DFT results

compound & theory & remark & energy penalty for substitutional occupancy by S relative to its most stable state there [eV] & substitutional sulfur–copper vacancy pair energy relative to the most stable sulfur state there [eV] & excess energy of interstitial or interstitialcy S over the most favorable S state there [eV] \\
\hline
sulfur impurity diffusion along the Σ7 [$\bar{1}$11](321) STGB of FCC copper & PBEsol & the same calculation in r2SCAN missed its lab check & 0.00 & 0.33 & 0.49 \\